DFT results

## Sr3Ga2O6 (strontium gallium oxide) [I4/mmm, #139], (101)-oriented surface, 11.3 Å film
MS1 results
computed band-gap energy: 1.8 eV

## AgCu4 [P4/nmm], (100) surface, 10.8 Å film
HSE06 results
D(E) averaged from about 0.2 eV below to about 0.2 eV above EF: 0.238 states/eV per atom

## intermetallic BaLaBi(100) surface [I4/mmm, #139], 9.9 Å film
HSE06 results
remark: doubtful: it includes the strain energy of another functional's geometry
surface energy γ: 0.6 J m⁻²

## FePtNi2 [I-4m2], Mo substituting for Fe, 20% Mo
HSE06 results
D(E) averaged from about 0.4 eV below to about 0.4 eV above EF: 0.323 states/eV per atom
near-EF spin polarization: -23.33 %
net spin magnetisation per cell: 22.36 Bohr magnetons
largest single-site spin moment (m_max): 3.544 Bohr magnetons

## intermetallic Ca2PtAl3 [P6_3/mmc, #194]
r2SCAN results
lattice parameter a: 5.593 angstrom
lattice parameter c: 8.743 angstrom

## PbSnSSe(11-20) surface [R3m, #160], 4.2 Å film
HSE06 results
remark: doubtful: the cells may differ in a second way, such as a distortion that only some of them made, so their differences needn't come from the stated change
computed band-gap energy: 1.9 eV

## intermetallic Fe3Co2(001) surface [I4/mmm, #139], 7.0 Å film
BEEF-vdW results
net magnetic moment μ: 2.4 Bohr magnetons per atom

## LaRu2B2 (lanthanum ruthenium boride), slab model of the (010) surface, about 9 Å thick, with Y for the outermost La
BEEF-vdW results
computed band-gap energy: 0.0 eV

## intermetallic Li2AuSn2(001) surface [I4_1/amd, #141], 19.6 Å film
PBEsol results
remark: doubtful
D(E) averaged from about 0.2 eV below to about 0.2 eV above EF: 0.371 states/eV per atom

## GaB3N2P2 [Cm, #8], neutral vacant phosphorus site (next to 2 B), 32-atom cell
HSEsol results
D(E) averaged from about 0.4 eV below to about 0.4 eV above EF: 0.124 states/eV per atom

## BaCa6Mg2 [P4/mmm], neutral Mg vacancy, 36-atom cell
PBEsol results
D(E) averaged from about 0.4 eV below to about 0.4 eV above EF: 1.252 states/eV per atom

## intermetallic HfPdAgAl(110) surface [F-43m, #216], 9.1 Å film
HSE06 results
computed band-gap energy: 0.0 eV

## intermetallic FeCo2PdNi4 [Pmmm, #47]
r2SCAN results
net magnetic moment μ: 1.2 Bohr magnetons per atom

## omega-Ti, zirconium substitutional (14-fold site), 1 in 36
r2SCAN results
D(E) averaged from about 0.4 eV below to about 0.4 eV above EF: 1.041 states/eV per atom

## intermetallic CaYCu2Ga4(010) surface [Amm2, #38], 10.6 Å film
HSE06 results
D(E) averaged from about 0.2 eV below to about 0.2 eV above EF: 0.310 states/eV per atom

## Al3BP2As2 [R3m, #160]
DD-r2SCANH results
computed width of the largest electronic gap close to EF: 1.575 eV
computed energy of the lowest unoccupied state relative to the highest occupied state: 1.575 eV

## intermetallic NbCo5(100) surface [Cmmm, #65], 5.3 Å film
MACE-MPA-0 (machine-learned potential) results
surface energy γ: 2.5 J m⁻²

## In2Se2S3 [C2/m, #12]
MS-PBEl results
remark: doubtful: it includes the strain energy of another functional's geometry
formation energy referenced to the C2/m phases of In2Se5 and In2S5: -2.567 meV per atom

## KZnSb (potassium zinc antimonide) [P-6m2, #187], aluminum substituting for zinc, 1 in 8
PBEsol results
substitutional energy: 0.7 eV

## ZnAl2Se3Te [P1, #1], neutral zinc-on-selenium antisite defect (site 3 of 3), 35-atom cell
PBEsol results
computed width of the largest electronic gap close to EF: 1.097 eV
computed energy of the lowest unoccupied state relative to the highest occupied state: 1.097 eV

## Ba2SrRuO6 [R-3]
HSE06 results
remark: not the ground state
D(E) averaged from about 0.4 eV below to about 0.4 eV above EF: 0.015 states/eV per atom
largest single-site spin moment (m_max): 1.208 Bohr magnetons

## Cd2Zn4S3Se3 [Pm, #6], gold substituting for zinc (site 1 of 4), 1 in 8
HSE06 results
computed width of the largest electronic gap close to EF: 1.501 eV
computed energy of the lowest unoccupied state relative to the highest occupied state: 0.000 eV

## Y4AlGa3O12 (yttrium aluminum gallium oxide) [P-1, #2]
HSE06 results
formation energy referenced to the Pnma phases of YGaO3 and YAlO3: 4.148 meV per atom

## intermetallic MgSc2Hf [R-3m, #166]
TM results
remark: doubtful: it includes the strain energy of another functional's geometry
E_f: 0.0 eV atom⁻¹

## Nb4InC2Bi [P-6m2, #187]
PBEsol results
D(E) averaged from about 0.2 eV below to about 0.2 eV above EF: 0.473 states/eV per atom
modulus of rigidity (Hill average): 72.46 GPa
Hill Young's modulus EH: 189.8 GPa
elastic stiffness coefficient c11: 266.9 GPa
elastic stiffness coefficient c12: 108.9 GPa
elastic stiffness coefficient c13: 128.7 GPa

## CaMg5AlIn [C2/c]
PET-MAD-S 1.6 (machine-learned potential) results
cell volume per atom: 24 Å³ per atom

## Ca2O2Cl3(010) surface [C2/m, #12], 10.0 Å film
PBEsol results
surface energy γ: 0.4 J m⁻²

## La2Pd4NiSb3 (lanthanum palladium nickel antimonide) [P-4m2, #115], neutral vacant lanthanum site, 30-atom cell
r2SCAN results
D(E) averaged from about 0.4 eV below to about 0.4 eV above EF: 0.748 states/eV per atom

## Cu2Sb2S5, Cd substituting for Sb in a sheet, 1 in 8
PET-MAD-S 1.6 (machine-learned potential) results
remark: doubtful: the cells may differ in a second way, such as a distortion that only some of them made, so their differences needn't come from the stated change
substitutional energy: 0.1 eV

## UCuGe [P-6m2], (11-20) surface, 6.1 Å film
PBEsol results
average distance from each atom to its closest neighbor: 2.566 angstrom
vertical distance between the film's topmost and bottommost nuclei: 4.345 angstrom
minimum nearest-neighbour distance: 2.378 angstrom

## half-Heusler GdPdBi(110) surface, 4.7 Å film
PBEsol results
ionisation energy: 3.6 eV

## Pb3SSeTe(100) surface [C2/m, #12], 13.0 Å film
HSE06 results
surface energy γ: 0.2 J m⁻²